[ωB97M-V//ωB97X-D3(BJ)] gas-phase dissociation Al(tBu)3⁺ → Al(tBu)2 + tBu⁺ (remark: not checked against measurements): dissociation energy at 0 K = 2.09 eV
[ωB97M-V//r2SCAN+rVV10] non-crystalline HfO2 with 6.7 surface OH groups per square nanometer, HfCl4 adsorbed on a full inhibitor layer of hexanethiol (bound by HexSH + OH* → C6H13S* + H2O; 4.2 per nm²), 1.19 nm² supercell (remark: not checked against measurements; includes a rearrangement of the surface; one patch of a glass that a learned potential made; the adsorbed precursor has a lower state, perhaps behind a barrier): molecular adsorption energy (negative if bound) = -1.00 eV